Calculated properties

ZnO, point defect F_O, charge state +1, C_3v symmetry
functional: HSE06 at r2SCAN's lattice
mean F–Zn distance (defect F to 4 Zn neighbours): 2.168 Å